Simulation summary

rock salt PbSe (Fm-3m, cubic); r²SCAN+D3; TO phonon wavenumber at the Brillouin zone centre 41.7 cm-1; vs measured: zone-centre TO phonon = 44 cm⁻¹ (300 K)
cubic KCoF₃; r²SCAN+D3 (remark: the highest polar mode's); TO phonon wavenumber at the Brillouin zone centre 450 cm-1
NaI (Fm-3m); vdW-DF3-opt2; TO phonon wavenumber at the Brillouin zone centre 122 cm-1; vs measured: zone-centre TO phonon = 117 cm⁻¹ (infrared reflectivity oscillator fit)
KF (Fm-3m); revPBE+D3; TO phonon wavenumber at the Brillouin zone centre 174 cm-1; vs measured: zone-centre TO phonon = 190 cm⁻¹ (cubic)
rock-salt EuTe (Fm-3m); HSE06+D3; TO phonon wavenumber at the Brillouin zone centre 117 cm-1; vs measured: zone-centre TO phonon = 102.3 cm⁻¹ (IR measurements)
rock salt LaS (Fm-3m, cubic); r²SCAN; TO phonon wavenumber at the Brillouin zone centre 258 cm-1
wittichenite (BiCu₃S₃); PBEsol (remark: it relaxed far from the starting structure; the highest polar mode's); TO phonon wavenumber at the Brillouin zone centre 351 cm-1
zinc blende AlAs (F-43m, cubic); PBE+D3; TO phonon wavenumber at the Brillouin zone centre 359 cm-1; vs measured: zone-centre TO phonon = 361 cm⁻¹